First-principles data

At the r²SCAN+rVV10 level, the tetragonal (P42/nmc) phase of Hf<sub>0.5</sub>Zr<sub>0.5</sub>O<sub>2</sub> doped with Gd on 6.25% of cation sites, with 1.56% of the O sites vacant for charge compensation (on a (111) polar-phase template at -1% epitaxial strain, in its own energetically favored orientation, one Hf<sub>15</sub>Zr<sub>15</sub>Gd<sub>2</sub>O<sub>63</sub> quasirandom configuration) shows a mean Bader charge on Gd atoms of 2.22 e, a mean Bader charge on Hf atoms of 2.73 e, a mean Bader charge on Zr atoms of 2.70 e and a mean Bader charge on O atoms of -1.36 e.